beta-GaN by HSEsol → νTO(Γ) 564 cm^-1 [experiment: zone-centre TO phonon = 558 cm⁻¹ (zincblende, 300 K, Raman scattering)]
tetragonal zircon BiVO₄ by PET-OMAD, Reuss's bound at 300 K, on a structure that the potential relaxed and DFT didn't → bulk modulus B 108 GPa [experiment: BiVO4 (C2/c): bulk modulus = 150 GPa]